{"formula": "Y4Au3Zn", "sg": "P4/mmm", "case": "(110) surface, 12.6 Å film", "xc": "HSE12s", "calculated electronic band gap [eV]": 0.00}